Simulation summary

When an In atom (bonded to 5 O; 2.76 Å from the defect) at an O vacancy holding one H (charge -1; as H on metal; the missing O was bonded to 2 In and 1 Ga; nearest metals Ga at 2.1 Å, Ga at 2.3 Å, In at 2.6 Å, In at 2.8 Å and In at 3.5 Å) in InGaZnO$_4$ in the amorphous state is calculated with LAK on r2SCAN geometries (remark: such values missed their lab check, which had only other elements; a learned potential made the glass; it may ionize in a larger cell; metals trap two of the electrons, and in HSE06 such forms are almost never as stable as charge +1), the nuclear quadrupole interaction constant C_Q(¹¹⁵In) is 299 MHz.